Within harmonic transition-state theory on RPBE//rev-vdW-DF2, the reaction RhCp(CO)2* → Rh(CO)2* + (Cp)* on Rh(211) (remark: it probably has a faster way to split; no saddle was found on the path) is found to have a log10 of the reverse rate coefficient in s⁻¹ per surface site at 300 °C, for unit coverages of the reacting species of 10.9 and a log10 of the reactive sticking probability at 300 °C of 0.0.

H<sub>2</sub>O(a) + Cl(a) → HCl(a) + OH(a) on Al<sub>3</sub>Ti(110) (Al-terminated) was studied in harmonic transition-state theory on rev-vdW-DF2 (remark: this method missed its lab check on barriers), where its log10 of the reverse rate coefficient in s⁻¹ per surface site at 300 °C, for unit coverages of the reacting species equals 10.5.

surface decomposition of TaCl<sub>4</sub>* to TaCl<sub>3</sub>* + Cl* on the Si termination of TaSi<sub>2</sub>(10-12) was studied in harmonic transition-state theory on optB88-vdW//rev-vdW-DF2 (remark: the same calculation in rev-vdW-DF2 missed its lab check on barriers; the surface itself rearranges), where its log10 of the reverse rate coefficient in s⁻¹ per surface site at 300 °C, for unit coverages of the reacting species equals 6.0.

Within harmonic transition-state theory on optB88-vdW//rev-vdW-DF2, the reaction (CH3)3CN* → CH3C(CH2)(CH3)N* + H* on Si-terminated tetragonal MoSi2(112) precovered with 7.3 N per nm² (1.24 nm² cell) (remark: the same calculation in rev-vdW-DF2 missed its lab check on clean surfaces' barriers; the surface itself rearranges; the layer rearranges into a higher form than its reference, and a lower one may exist; the layer has a lower arrangement that the search missed; may include a further rebuilding of the surface; may be too fast, as any rise to the separated fragments isn't counted) is found to have a log10 of the reverse rate coefficient in s⁻¹ per surface site at 300 °C, for unit coverages of the reacting species of -8.9.

the elementary step W(CH<sub>3</sub>NCH<sub>2</sub>)* → W* + CH<sub>3</sub>NCH<sub>2</sub>* on the Si-terminated (112) surface of the tetragonal polymorph of WSi<sub>2</sub> was studied in harmonic transition-state theory on optB88-vdW//rev-vdW-DF2 (remark: the same calculation in rev-vdW-DF2 missed its lab check on barriers; the surface itself rearranges; an earlier saddle may be higher), where its log10 of the reverse rate coefficient in s⁻¹ per surface site at 300 °C, for unit coverages of the reacting species equals 8.8.

Within harmonic transition-state theory on optB88-vdW//rev-vdW-DF2, WO<sub>2</sub>Br<sub>2</sub>(ads) → WO<sub>2</sub>Br(ads) + Br(ads) on the W(110) surface (remark: the same calculation in rev-vdW-DF2 missed its lab check on barriers) is found to have a log10 of the reverse rate coefficient in s⁻¹ per surface site at 300 °C, for unit coverages of the reacting species of 7.9 and a log10 of the reactive sticking probability at 300 °C of 0.0.

Within harmonic transition-state theory on r2SCAN+rVV10//rev-vdW-DF2, SiBr* decomposition to Br* and Si* over the silicon-terminated (111) facet of C54 TiSi<sub>2</sub> (remark: the same calculation in rev-vdW-DF2 missed its lab check on barriers; the surface itself rearranges) is found to have a log10 of the reverse rate coefficient in s⁻¹ per surface site at 300 °C, for unit coverages of the reacting species of 8.6.

Within harmonic transition-state theory on optB88-vdW//rev-vdW-DF2, the reaction MoO2(NH)Br2* → MoO2(NH)Br* + Br* on Mo/N-terminated β-Mo2N(001) (remark: the same calculation in rev-vdW-DF2 missed its lab check on barriers; the program warned about an electronic state) is found to have a log10 of the reverse rate coefficient in s⁻¹ per surface site at 300 °C, for unit coverages of the reacting species of 1.1.

the reaction AlClI2* → AlI2* + Cl* on Al/Co-terminated CoAl(110) was studied in harmonic transition-state theory on r2SCAN+rVV10//rev-vdW-DF2 (remark: the same calculation in rev-vdW-DF2 missed its lab check on barriers; a bond is so stretched that an adsorbate may be little more than its pieces; the slab's lower magnetic state isn't used), where its log10 of the reverse rate coefficient in s⁻¹ per surface site at 300 °C, for unit coverages of the reacting species equals 4.4.

Within harmonic transition-state theory on optB88-vdW//rev-vdW-DF2, the reaction MoO2I2* + Si* → MoO2I* + SiI* on Mo(110) (remark: the same calculation in rev-vdW-DF2 missed its lab check on barriers; a bond is so stretched that an adsorbate may be little more than its pieces) is found to have a log10 of the reverse rate coefficient in s⁻¹ per surface site at 300 °C, for unit coverages of the reacting species of 8.5.

the reaction Cu(C2H4)* → Cu* + C2H4* on Al-terminated θ-CuAl2(001) was studied in harmonic transition-state theory on rev-vdW-DF2 (remark: this method missed its lab check on barriers; the surface itself rearranges), where its log10 of the reverse rate coefficient in s⁻¹ per surface site at 300 °C, for unit coverages of the reacting species equals 10.0.

Within harmonic transition-state theory on optB88-vdW//rev-vdW-DF2, the reaction Ir(CH2CHCH2)(CO)3* + O* → Ir(CH2CHCH2)(CO)2* + CO2* on Ir(111) (remark: the same calculation in rev-vdW-DF2 missed its lab check on barriers; a lower path, on which other bonds change too, may exist; only an estimate, as no saddle converged; further bonds break past the saddle) is found to have a log10 of the reverse rate coefficient in s⁻¹ per surface site at 300 °C, for unit coverages of the reacting species of 0.0.

CH<sub>3</sub>CH(CH<sub>3</sub>)OH(ads) → CH<sub>3</sub>CH(CH<sub>3</sub>)O(ads) + H(ads) on the Cu(111) surface was studied in harmonic transition-state theory on RPBE//rev-vdW-DF2, where its log10 of the reverse rate coefficient in s⁻¹ per surface site at 300 °C, for unit coverages of the reacting species equals 4.8 and its log10 of the reactive sticking probability at 300 °C equals -15.4.

Within harmonic transition-state theory on r2SCAN+rVV10//rev-vdW-DF2, RuCl₂(CO)₂* → RuCl₂(CO)* + CO* on Ru(0001) precovered with 5.9 N atoms/nm² (surface cell area 1.02 nm²) (remark: the same calculation in rev-vdW-DF2 missed its lab check on clean surfaces' barriers; the layer rearranges into a higher form than its reference, and a lower one may exist; the barrier may be too high, as the path starts above the reactants' lowest state; the saddle has no imaginary mode on a rigid slab) is found to have a log10 of the reverse rate coefficient in s⁻¹ per surface site at 300 °C, for unit coverages of the reacting species of 0.4.

the reaction SiH3SiH2* → SiH3* + SiH2* on Co/Si-terminated CoSi2(110) was studied in harmonic transition-state theory on optB88-vdW//rev-vdW-DF2 (remark: the same calculation in rev-vdW-DF2 missed its lab check on barriers; the barrier may be far too high, as the path may not begin at the reactant's lowest pose; an earlier saddle may be higher), where its log10 of the reverse rate coefficient in s⁻¹ per surface site at 300 °C, for unit coverages of the reacting species equals 8.2.

Within harmonic transition-state theory on r2SCAN+rVV10//rev-vdW-DF2, the elementary step C<sub>2</sub>H<sub>5</sub>* → CH<sub>3</sub>* + CH<sub>2</sub>* on Al-terminated γ-phase TiAl(110) (remark: the same calculation in rev-vdW-DF2 missed its lab check on barriers; a lower minimum than the products' lies just after the saddle; the slab's lower magnetic state isn't used) is found to have a log10 of the reverse rate coefficient in s⁻¹ per surface site at 300 °C, for unit coverages of the reacting species of -0.5.